Simulation summary

Calculations on a surface Co atom (bonded to 9 Co, and to C of the adsorbate; 0.1 Å above the adsorbate-free surface's top heavy atom; one of 3 alike) beside the adsorbed product of the step NMe2* → NMe* + CH3* (earlier: NMe2 is adsorbed alone) on Co(0001) (clean surface) (coverage 1.19 per nm²) with RPBE ΔSCF on r2SCAN+rVV10 geometries (remark: its lab check passed, but had no case like this; the product may have lower forms; about the mean of a spin-split line) yield a Co 2p3/2 CLS relative to the substrate component of -0.13 eV.

Calculations on a surface Co atom (bonded to 7 Si, and to Hf of the adsorbate; 0.6 Å below the adsorbate-free surface's top heavy atom; one of 3 alike) beside reacted HfI4 (split into HfI3 (on Co and Si) and I (on Co and Si)) on clean Si-Co-Si trilayer-terminated CoSi₂(111) (coverage 0.91 per nm²) with r2SCAN ΔSCF on r2SCAN+rVV10 geometries (remark: its lab check passed, but had no case like this; other products may be lower) yield a Co 2p3/2 CLS relative to the substrate component of -0.09 eV, a Co 2p3/2 XPS shift due to initial-state effects, measured from the substrate's own peak of 0.06 eV and a final-state relaxation term in BE(Co 2p3/2) − BE(substrate Co 2p3/2) of -0.15 eV.